Compound & Symmetry & System & Functional & Remark & Result \\
\hline
Ca$_{4}$Ta$_{2}$O$_{9}$ & P$\bar{3}$c1 & CB electrons & r2SCAN + spin-orbit coupling & The electrons are so heavy that they may hop rather than move in bands, which the calculation assumes & 300 K Seebeck coefficient when doped to 1e+18 carriers per cubic centimeter -764 μV/K; 300 K Seebeck coefficient when doped to 1e+19 carriers per cubic centimeter -566 μV/K; 300 K Seebeck coefficient when doped to 1e+20 carriers per cubic centimeter -369 μV/K; 300 K Seebeck coefficient when doped to 1e+21 carriers per cubic centimeter -178 μV/K \\
MgSiP$_{2}$ & Pna2$_{1}$ & free holes & r2SCAN + spin-orbit coupling & - & 300 K Seebeck coefficient when doped to 1e+18 carriers per cubic centimeter 462 μV/K; 300 K Seebeck coefficient when doped to 1e+19 carriers per cubic centimeter 269 μV/K; 300 K Seebeck coefficient when doped to 1e+20 carriers per cubic centimeter 111 μV/K; 300 K Seebeck coefficient when doped to 1e+21 carriers per cubic centimeter 79 μV/K \\
Na$_{2}$PdF$_{4}$ & P2$_{1}$/c & CB electrons & r2SCAN + spin-orbit coupling & The undoped crystal's own electrons and holes change the coefficient by 10 μV/K or more up to 10¹⁸ per cm³ at 900 K, and the second set's often at heavier doping and lower temperature too. Those values hang on the gap, and on giving electrons and holes the same relaxation time. r2SCAN usually makes a gap too narrow. HSE06 gives these bands a gap of 3.61 eV; The electrons are so heavy that they may hop rather than move in bands, which the calculation assumes & 300 K Seebeck coefficient when doped to 1e+18 carriers per cubic centimeter -861 μV/K; 300 K Seebeck coefficient when doped to 1e+19 carriers per cubic centimeter -663 μV/K; 300 K Seebeck coefficient when doped to 1e+20 carriers per cubic centimeter -464 μV/K; 300 K Seebeck coefficient when doped to 1e+21 carriers per cubic centimeter -262 μV/K \\
BiCuP$_{2}$Se$_{6}$ & R$\bar{3}$ & CB electrons & r2SCAN + spin-orbit coupling & The undoped crystal's own electrons and holes change the coefficient by 10 μV/K or more up to 10¹⁸ per cm³ at 900 K, and the second set's often at heavier doping and lower temperature too. Those values hang on the gap, and on giving electrons and holes the same relaxation time. r2SCAN usually makes a gap too narrow. HSE06 gives these bands a gap of 1.61 eV & 300 K Seebeck coefficient when doped to 1e+18 carriers per cubic centimeter -391 μV/K; 300 K Seebeck coefficient when doped to 1e+19 carriers per cubic centimeter -217 μV/K; 300 K Seebeck coefficient when doped to 1e+20 carriers per cubic centimeter -128 μV/K; 300 K Seebeck coefficient when doped to 1e+21 carriers per cubic centimeter -40 μV/K \\
Ag$_{2}$InGaO$_{4}$ & P$\bar{3}$m1 & CB electrons & r2SCAN + spin-orbit coupling & The undoped crystal's own electrons and holes change the coefficient by 10 μV/K or more up to 10¹⁸ per cm³ at 900 K, and the second set's often at heavier doping and lower temperature too. Those values hang on the gap, and on giving electrons and holes the same relaxation time. r2SCAN usually makes a gap too narrow. HSE06 gives these bands a gap of 1.74 eV & 300 K Seebeck coefficient when doped to 1e+18 carriers per cubic centimeter -353 μV/K; 300 K Seebeck coefficient when doped to 1e+19 carriers per cubic centimeter -168 μV/K; 300 K Seebeck coefficient when doped to 1e+20 carriers per cubic centimeter -49 μV/K \\
Cu2HgSiS4 & I-42m & holes & HSE06 + spin-orbit coupling & - & 300 K Seebeck coefficient when doped to 1e+18 carriers per cubic centimeter 606 μV/K; 300 K Seebeck coefficient when doped to 1e+19 carriers per cubic centimeter 411 μV/K; 300 K Seebeck coefficient when doped to 1e+20 carriers per cubic centimeter 230 μV/K; 300 K Seebeck coefficient when doped to 1e+21 carriers per cubic centimeter 87 μV/K \\
LaAsO$_{4}$ & I4$_{1}$/a & CB electrons & HSE06 + spin-orbit coupling & - & 300 K Seebeck coefficient when doped to 1e+18 carriers per cubic centimeter -488 μV/K; 300 K Seebeck coefficient when doped to 1e+19 carriers per cubic centimeter -305 μV/K; 300 K Seebeck coefficient when doped to 1e+20 carriers per cubic centimeter -195 μV/K; 300 K Seebeck coefficient when doped to 1e+21 carriers per cubic centimeter -107 μV/K \\
Zn$_{4}$TeSe$_{3}$ & R3m & free holes & r2SCAN + spin-orbit coupling & The undoped crystal's own electrons and holes change the coefficient by 10 μV/K or more up to 10¹⁸ per cm³ at 900 K, and the second set's often at heavier doping and lower temperature too. Those values hang on the gap, and on giving electrons and holes the same relaxation time. r2SCAN usually makes a gap too narrow. HSE06 gives these bands a gap of 1.24 eV & 300 K Seebeck coefficient when doped to 1e+18 carriers per cubic centimeter 414 μV/K; 300 K Seebeck coefficient when doped to 1e+19 carriers per cubic centimeter 217 μV/K; 300 K Seebeck coefficient when doped to 1e+20 carriers per cubic centimeter 49 μV/K \\
CuAlSiSe$_{4}$ & I$\bar{4}$ & free holes & HSE06 + spin-orbit coupling & - & 300 K Seebeck coefficient when doped to 1e+18 carriers per cubic centimeter 674 μV/K; 300 K Seebeck coefficient when doped to 1e+19 carriers per cubic centimeter 477 μV/K; 300 K Seebeck coefficient when doped to 1e+20 carriers per cubic centimeter 287 μV/K; 300 K Seebeck coefficient when doped to 1e+21 carriers per cubic centimeter 131 μV/K \\
Sr-åkermanite (Sr$_{2}$MgSi$_{2}$O$_{7}$) & P$\bar{4}$2$_{1}$m & CB electrons & r2SCAN + spin-orbit coupling & - & 300 K Seebeck coefficient when doped to 1e+18 carriers per cubic centimeter -394 μV/K; 300 K Seebeck coefficient when doped to 1e+19 carriers per cubic centimeter -204 μV/K; 300 K Seebeck coefficient when doped to 1e+20 carriers per cubic centimeter -63 μV/K \\
La$_{5}$Pb$_{3}$P & P6$_{3}$/mcm & CB electrons & HSE06 + spin-orbit coupling & - & 300 K Seebeck coefficient when doped to 1e+18 carriers per cubic centimeter -68 μV/K; 300 K Seebeck coefficient when doped to 1e+19 carriers per cubic centimeter -89 μV/K; 300 K Seebeck coefficient when doped to 1e+20 carriers per cubic centimeter -145 μV/K; 300 K Seebeck coefficient when doped to 1e+21 carriers per cubic centimeter -33 μV/K \\
Cu$_{3}$VTe$_{2}$Se$_{2}$ & Cmm2 & free holes & r2SCAN + spin-orbit coupling & The undoped crystal's own electrons and holes change the coefficient by 10 μV/K or more up to 10¹⁸ per cm³ at 600 K and up to 10¹⁹ at 900 K, and the second set's often at heavier doping and lower temperature too. Those values hang on the gap, and on giving electrons and holes the same relaxation time. r2SCAN usually makes a gap too narrow & 300 K Seebeck coefficient when doped to 1e+18 carriers per cubic centimeter 401 μV/K; 300 K Seebeck coefficient when doped to 1e+19 carriers per cubic centimeter 212 μV/K; 300 K Seebeck coefficient when doped to 1e+20 carriers per cubic centimeter 83 μV/K; 300 K Seebeck coefficient when doped to 1e+21 carriers per cubic centimeter 52 μV/K \\